Calculated properties

We ran SCAN+rVV10 on YNi2In4 (I4/mmm) and found that its mean atomic volume is 19 Å³ per atom.
When SnGeSe4 (C2/m) (-1.5% biaxial strain in the (100) plane) is calculated with rVV10 (remark: without LO-TO splitting), the top zone-centre optical mode is 239 cm-1.